First-principles data

Within PBEsol on HSE06 geometries, the Cl-Ta pair (Cl_O–Ta_Zr) in monoclinic zirconia (charge -1, spin 1/2, on the O site with 3 Zr at a mean 2.09 Å, about C1 symmetry, nucleus: Ta with 6 O at 2.09 to 2.32 Å and 1 Cl at 2.39 Å, part of the defect and with the most spin) (remark: transition-metal guests' couplings missed their lab check; this charge is never the stable one; the orbital term is left out, and may be large; the isotropic part lacks core polarization) is found to have a ¹⁸¹Ta anisotropic hyperfine parameter b (A∥ = a + 2b) of -46.8 MHz.